crystal & space group & method & remark & result \\
\hline
NbLu₂NaO₆ & R3 & PBEsol & doubtful & hole effective mass mh* harmonically averaged over directions 4.439 m_e \\
Li₄HF₃ & Pm-3m & TM & - & hole effective mass mh* harmonically averaged over directions 1.994 m_e \\
Ga2Al4N3P3 & Cm & r2SCAN & - & hole effective mass mh* harmonically averaged over directions 0.455 m_e \\
Sr4H5F3 & P-43m & LDA & - & hole effective mass mh* harmonically averaged over directions 0.870 m_e; polycrystalline shear modulus in the Voigt-Reuss-Hill approximation 32.08 GPa; VRH-averaged elastic modulus E 80.83 GPa; maximum phonon frequency at Γ (simulation cell) 978.6 cm⁻¹; excess enthalpy over a mechanical mixture of Fm-3m SrF₂ and Fm-3m SrH₂ 0.391 meV per atom; Poisson's ratio from the Hill-averaged bulk and shear moduli 0.260 \\